With HSE06 ΔSCF on r2SCAN geometries, we obtain for an O atom (neighbours Ga at 1.82 Å (which has 4 O), Ga at 1.88 Å (4 O), In at 2.22 Å (6 O); 1.54 Å from the defect) at an O vacancy holding one H (charge +1; as H on metal; the missing O was bonded to 2 Ga and 1 Zn; nearest metals Ga at 1.8 Å, Ga at 2.0 Å, Zn at 2.7 Å, Zn at 2.9 Å and Zn at 3.2 Å) in non-crystalline InGaZnO4 formed by cooling at 3 kelvin per picosecond (remark: not checked against measurements; a learned potential made the glass; without the cell's charged background, about 0.2 eV higher per unit of positive charge) an O 1s binding energy relative to the average for oxygen in the defect-free film of 0.62 eV. With r2SCAN ΔSCF on r2SCAN+rVV10 geometries, we obtain for an O atom (in C13H17HfO4; bonded to C and O; one of 2 alike) of the adsorbed product of the step O-Hf(MeCp)2(OMe)* + O3 → O-Hf(MeCp)(OMe)(MeCpO3)* (earlier: Hf(MeCp)2Me(OMe) binds at O-H and loses Me as CH4) on hydroxylated α-cristobalite SiO2(101) (single silanols, 4.9 OH/nm²) (at a coverage of 0.61/nm²) (remark: not checked against measurements; the product may have lower forms; less sure, as electrons probably drifted into a level that the hole pulls down) an O 1s core-level shift with respect to O bound to another O in gaseous O3 of -2.78 eV and a final-state contribution ΔE_final to the O 1s BE shift from O bonded to a neighboring O in gaseous O3 of -1.89 eV.